DFT results

Rb2PdSSe (Cmc21); HSE06; cell parameter a: 3.734 Å; length of lattice vector b: 12.40 Å; c: 12.55 Å; ρ: 4.437 g cm⁻³; mean distance to the closest neighbouring atom: 2.790 Å; shortest interatomic distance: 2.399 Å
Ta2RuSi2 (C2/m); r2SCAN; cell parameter a: 9.806 Å; length of lattice vector b: 3.835 Å; c: 9.067 Å; ρ: 11.52 g cm⁻³; mean distance to the closest neighbouring atom: 2.439 Å; lattice angle β of the conventional cell: 118.6 degrees
PdIn (Pm-3m), Mg substituting for In, 1 in 16; r2SCAN; cell parameter a: 3.265 Å; mean dopant–neighbour distance over the 8 closest atoms: 2.832 Å; relative change in volume per atom: -0.690 %
tetragonal Sc$_2$V$_2$GeSi (P4mm, #99), Hf$_{\mathrm{Sc}}$ (5-fold site), with 25% hafnium; PBEsol; cell parameter a: 3.692 Å; c: 7.117 Å; mean dopant–neighbour distance over the 5 closest atoms: 2.731 Å; relative change in volume per atom: -1.061 %
rhombohedral Ca$_2$Pt$_3$Sn (R-3m, #166); r2SCAN; cell parameter a: 5.660 Å; c: 12.92 Å
Hf2SnS4Se2 (P3m1), As substituting for S (site 4 of 4), 1 in 16; r2SCAN+D3(BJ); cell parameter a: 3.693 Å; c: 17.91 Å; mean dopant–neighbour distance over the 3 closest atoms: 2.649 Å; relative change in volume per atom: -0.444 %
triclinic TiN$_3$Cl$_3$ (P-1, #2), Te$_{\mathrm{Cl}}$ (site 2 of 3), on 1 of 12 sublattice sites; r2SCAN+D3(BJ); cell parameter a: 5.825 Å; length of lattice vector b: 6.617 Å; c: 7.755 Å; average distance from the dopant site to its nearest neighbor: 2.615 Å; relative change in volume per atom: 4.315 %
trigonal SnSi$_4$C$_3$Ge$_2$ (P3m1, #156); r2SCAN; cell parameter a: 3.484 Å; c: 14.69 Å
cubic TiMnRuSi (F-43m, #216), Ga$_{\mathrm{Si}}$, on 1 of 8 sublattice sites; PBEsol; cell parameter a: 5.853 Å; mean dopant–neighbour distance over the 8 closest atoms: 2.568 Å; relative change in volume per atom: 0.817 %
HfTi3C2As2 (P3m1); r2SCAN; cell parameter a: 3.279 Å; c: 11.97 Å; ρ: 7.389 g cm⁻³; mean distance to the closest neighbouring atom: 2.312 Å; shortest interatomic distance: 2.201 Å
Fe7Ni (I4/mmm), Au substituting for Fe (site 2 of 3), 1 in 28; PBEsol; cell parameter a: 3.977 Å; c: 11.42 Å; mean dopant–neighbour distance over the 8 closest atoms: 2.548 Å; relative change in volume per atom: 2.676 %
tetragonal BaTiNiP$_2$ (I-4m2, #119); r2SCAN; cell parameter a: 3.934 Å; c: 13.05 Å
monoclinic Ge$_2$N$_2$O (Cm, #8), Sn$_{\mathrm{Ge}}$, on 1 of 12 sublattice sites; HSE06; cell parameter a: 5.825 Å; length of lattice vector b: 9.440 Å; c: 5.174 Å; mean dopant–neighbour distance over the 4 closest atoms: 1.981 Å; relative change in volume per atom: 2.380 %
orthorhombic InAl$_2$As$_3$ (Pmn2$_1$, #31), Sn$_{\mathrm{In}}$, on 1 of 4 sublattice sites; r2SCAN; cell parameter a: 4.100 Å; length of lattice vector b: 12.54 Å; c: 5.786 Å; mean dopant–neighbour distance over the 4 closest atoms: 2.693 Å; relative change in volume per atom: 0.864 %
monoclinic In$_4$Al$_3$P$_3$As$_4$ (Cm, #8), Pb$_{\mathrm{In}}$ (site 3 of 4), on 1 of 12 sublattice sites; r2SCAN; cell parameter a: 7.165 Å; length of lattice vector b: 4.137 Å; c: 23.87 Å; mean dopant–neighbour distance over the 4 closest atoms: 2.719 Å; relative change in volume per atom: 1.174 %
trigonal Cd$_5$HgS$_3$Se$_3$ (P3m1, #156); HSE06; cell parameter a: 4.262 Å; c: 20.82 Å
triclinic Ga$_5$Al$_3$P$_5$As$_3$ (P1, #1); r2SCAN; cell parameter a: 3.914 Å; length of lattice vector b: 6.781 Å; c: 13.24 Å
monoclinic Pd$_3$Au$_7$ (C2/m, #12); r2SCAN; cell parameter a: 14.58 Å; length of lattice vector b: 4.080 Å; c: 5.732 Å
BH3S (Pmc21); HSE06+D3; cell parameter a: 3.047 Å; length of lattice vector b: 7.629 Å
Zr2Pd2Ag2InAl (P-4m2), Cd substituting for In, 1 in 4; r2SCAN; cell parameter a: 4.631 Å; c: 6.645 Å; mean dopant–neighbour distance over the 14 closest atoms: 3.067 Å; relative change in volume per atom: -0.166 %
trigonal Ti$_2$AgAl$_3$ (P3m1, #156); r2SCAN; cell parameter a: 2.926 Å; c: 13.50 Å
orthorhombic cobalt arsenide sulfide (Pmn2$_1$, #31), O$_{\mathrm{S}}$, on 1 of 8 sublattice sites; r2SCAN; cell parameter a: 3.439 Å; length of lattice vector b: 4.558 Å; c: 5.505 Å; mean dopant–neighbour distance over the 4 closest atoms: 2.196 Å; relative change in volume per atom: -2.147 %
L12 FePd3 (Pm-3m), Bi substituting for Pd, 1 in 24; PBEsol; cell parameter a: 3.853 Å; mean dopant–neighbour distance over the 12 closest atoms: 2.802 Å; relative change in volume per atom: 2.152 %
orthorhombic trivanadium heptaoxide (Pmmn, #59), Cl$_{\mathrm{O}}$ (site 1 of 3), on 1 of 28 sublattice sites; r2SCAN+D3(BJ); cell parameter a: 5.357 Å; length of lattice vector b: 10.60 Å; c: 4.402 Å; average distance from the dopant site to its nearest neighbor: 2.234 Å; relative change in volume per atom: 3.058 %